{"formula": "layered hexagonal (held flat) Al0.75Sc0.25N with B on 8.33% of the cation sites", "case": "clamped to the wurtzite phase's (0001) plane at -3% biaxial strain, one quasi-random Al32Sc12B4N48 cell", "xc": "PBEsol", "remark": "not checked against measurements", "a-axis lattice parameter [angstrom]": 3.114, "lattice constant c [angstrom]": 4.731}